DFT results

r2SCAN predicts that Sr2PdPtO6 [#149] has a density of 6.207 g/cm³, a mean distance to the nearest neighbour of 2.124 Å, a lattice constant a of 5.685 Å, a lattice constant c of 5.475 Å, a mean distance from Pd to its 6 nearest neighbours of 2.023 Å and a mean distance from Pt to its 6 nearest neighbours of 2.028 Å.
PET-OMat-S (machine-learned potential) gives stannite-type Cu2HgSnSe4 a formation energy of -0.27 eV/atom.
HSE06 gives TaNb2Sb3 [#109] a formation energy of -0.22 eV/atom.
HSE03+SOC predicts that Ta2W3Ni [#166] has a calculated band gap of 0.00 eV.
HSE06+D3(BJ) predicts that BiP3O4F4 [P1] has a bulk modulus of 19 GPa.
SevenNet-l3i5+D3(BJ) (machine-learned potential) predicts that wurtzite BeS [P63mc] (-1.5% biaxial strain in the (11-20) plane) has an energy relative to the unstrained cell of 3.757 meV/atom and a mean in-plane stress, positive in tension of -2.872 GPa.
PBEsol predicts that GdNiO3 [#167] has a transverse speed of sound in a polycrystal of 2.885 km/s and an elastic Debye temperature of 442.7 K.
PBEsol predicts that VWNbC3 [#44] has a formation energy of -0.33 eV/atom.